When Mo_ad on free-standing ML 2H-MoS<sub>2</sub> is calculated with r²SCAN+rVV10 with spin–orbit coupling (remark: the same atoms are lower as another defect; such values missed their lab check), the transition level above valence band (+1/0) is 1.08 eV, the transition level below conduction band (+1/0) is 0.65 eV, the transition level relative to the vacuum level (+1/0) is -5.04 eV, the transition level above valence band (0/-1) is 1.86 eV, the transition level below conduction band (0/-1) is -0.13 eV and the transition level relative to the vacuum level (0/-1) is -4.26 eV.

We ran DD-r²SCAN on a Rh-on-Ga substitution (Rh<sub>Ga</sub>) in IGZO (InGaZnO<sub>4</sub>) (space group P2/m) (with its cations ordered, net spin 2 μB at charge 0 and 1 μB at charge -1) and found that its transition level above valence band (0/-1) is 3.43 eV and its transition level below conduction band (0/-1) is 0.66 eV.

We ran r²SCAN with HSE06 band edges + a polaron self-interaction correction on a Ge-on-Zr substitution (Ge<sub>Zr</sub>) in ordered Hf<sub>0.5</sub>Zr<sub>0.5</sub>O<sub>2</sub> (space group P2<sub>1</sub>) (an ordered alloy) (remark: the carriers may be the host's own; a charge may not be stable; the host's gap may be too narrow; the carriers probably lie mostly on the host's atoms) and found that its transition level above valence band (+2/+1) is 0.84 eV and its transition level below conduction band (+2/+1) is 4.86 eV.

We ran rev-vdW-DF2 on an adatom of Au on free-standing monolayer GaSe (remark: such values missed their lab check) and found that its transition level above valence band (+1/0) is 0.65 eV, its transition level below conduction band (+1/0) is 1.21 eV, its transition level relative to the vacuum level (+1/0) is -5.37 eV, its transition level above valence band (0/-1) is 1.69 eV, its transition level below conduction band (0/-1) is 0.17 eV and its transition level relative to the vacuum level (0/-1) is -4.33 eV.

When an Au-on-Mg substitution (Au<sub>Mg</sub>) in magnesium oxide (MgO) is calculated with HSE (remark: spin-orbit coupling matters here, and is left out; less sure for a partly filled d or f shell; the host's gap may be too narrow), the transition level above valence band (+3/+2) is 0.73 eV, the transition level below conduction band (+3/+2) is 5.81 eV, the transition level above valence band (+2/+1) is 1.34 eV, the transition level below conduction band (+2/+1) is 5.20 eV, the transition level above valence band (+1/0) is 2.40 eV and the transition level below conduction band (+1/0) is 4.13 eV.

We ran HSE on a Cr-on-Si substitution (Cr<sub>Si</sub>) in β-silicon nitride (remark: less sure for a partly filled d or f shell; the host's gap may be too narrow; this method missed its lab check) and found that its transition level above valence band (+1/0) is 0.51 eV, its transition level below conduction band (+1/0) is 5.25 eV, its transition level above valence band (0/-1) is 2.55 eV, its transition level below conduction band (0/-1) is 3.22 eV, its transition level above valence band (-1/-2) is 4.16 eV and its transition level below conduction band (-1/-2) is 1.61 eV.

When In_i in Si-rich a-SiN:H with 13 at.% H (mean over cells' lowest sites) is calculated with r²SCAN (remark: not checked against measurements; the glass is a bond-switching model; charge or spin leaves the guest in some cells), the transition level above valence band (+1/0) is 1.75 eV.

When the Si self-interstitial (Si<sub>i</sub>) in 4H-silicon carbide (net spin 1 μB at charge +1 and 0 μB at charge 0) is calculated with HSE (remark: a lower state was found; one charge is never the lowest (negative U)), the transition level above valence band (+1/0) is 1.83 eV and the transition level below conduction band (+1/0) is 1.31 eV.

We ran HSE on the Cu interstitial (Cu<sub>i</sub>) in tetragonal lead titanate (space group P4mm) (remark: a lower state may be missing; less sure for a partly filled d or f shell; the host's gap is unsure; this method missed its lab check) and found that its transition level above valence band (+2/+1) is 1.79 eV and its transition level below conduction band (+2/+1) is 1.36 eV.

When a Ru-on-Li substitution (Ru<sub>Li</sub>) in ferroelectric lithium niobate is calculated with r²SCAN with HSE06 band edges (remark: less sure for a partly filled d or f shell; an unsure finite-size correction; the carriers may be the host's own; a charge may not be stable; the host's gap is unsure), the transition level above valence band (+7/+6) is 0.63 eV, the transition level below conduction band (+7/+6) is 4.40 eV, the transition level above valence band (+6/+5) is 0.75 eV and the transition level below conduction band (+6/+5) is 4.28 eV.

When H on O's site in HfO2 (space group Pca21) (on the 4a site with 4 Hf + 3 O neighbours at a mean 2.33 Å) is calculated with r²SCAN with HSE06 band edges (remark: the carriers may be the host's own; the host's gap may be too narrow; the carriers probably lie mostly on the host's atoms; this method missed its lab check), the transition level above valence band (+1/-1) is 4.90 eV and the transition level below conduction band (+1/-1) is 1.19 eV.

We ran r²SCAN with HSE06 band edges on interstitial Ni in β-Ga2O3 (space group C2/m) (remark: a lower state may be missing; less sure for a partly filled d or f shell; an unsure finite-size correction; a charge may not be stable; the host's gap may be too narrow) and found that its transition level above valence band (+3/+2) is 0.84 eV and its transition level below conduction band (+3/+2) is 3.35 eV.

When Na on W's site in free-standing monolayer 2H-WSe2 is calculated with r²SCAN+rVV10 (remark: such values missed their lab check), the transition level above valence band (-1/-2) is 1.82 eV, the transition level below conduction band (-1/-2) is -0.11 eV and the transition level relative to the vacuum level (-1/-2) is -3.53 eV.

We ran r²SCAN on Fe on Si's site in zinc-blende SiGe (space group F-43m) (an ordered alloy, net spin 4 μB at charge 0 and 5 μB at charge -1) (remark: the spin is unsure; depends on the cell's size; this method missed its lab check) and found that its transition level above valence band (0/-1) is 0.18 eV and its transition level below conduction band (0/-1) is 0.59 eV.

We ran HSE06 + a hydrogenic model with r²SCAN's band mass on a Si-on-Al substitution (Si<sub>Al</sub>) in rhombohedral lanthanum aluminate (remark: r2SCAN misplaces the host's 4f levels; the host's gap may be too narrow; this method missed its lab check) and found that its transition level above valence band (+1/0) is 5.41 eV and its transition level below conduction band (+1/0) is 0.01 eV.

We ran G0W0@r²SCAN + r²SCAN relaxation energies on a Mo-on-Te substitution (Mo<sub>Te</sub>) in α-tellurium dioxide (space group P4<sub>1</sub>2<sub>1</sub>2) (remark: less sure for a partly filled d or f shell; the host's gap may be too narrow; not converged with the cell's size; not checked against measurements) and found that its transition level above valence band (+2/0) is 2.17 eV and its transition level above valence band (0/-1) is 2.89 eV.